Task: estimate the AM05 result for Sc2InAlN4 (P2/m, no. 10).
Answer: calculated largest gap near EF 1.368 eV and calculated energy separation between the highest filled and lowest empty states 1.368 eV